Calculated properties

When neutral Cd(Te) (site 6 of 6) in ordered Cd0.5Hg0.5Te (space group P3m1) (36-site supercell) is calculated with DFT-PBEsol (remark: doubtful), the total magnetic moment per cell is 0.433 Bohr magnetons and the maximum local spin moment is 0.048 Bohr magnetons. When neutral Va(Cl) (4-fold site) in SrClBr (space group Pm) (24-site supercell) is calculated with DFT-r2SCAN, the total magnetic moment per cell is 1 Bohr magnetons and the maximum local spin moment is 0.030 Bohr magnetons. When Cr(Ag) in tetragonal silver indium disulfide (1-in-8 replacement) is calculated with r²SCAN+rVV10, the total magnetic moment per cell is 4.926 Bohr magnetons and the maximum local spin moment is 3.896 Bohr magnetons. When neutral Va(N) (site 2 of 2) in Al4N3P (space group Cmc21) (48-site supercell) is calculated with DFT-PBEsol, the total magnetic moment per cell is 1 Bohr magnetons and the maximum local spin moment is 0.050 Bohr magnetons.